First-principles data

PbSnTe2 in R-3m, (11-20) face, 6.7 Å thin film; DFT (PBE); calculated band gap 0.00 eV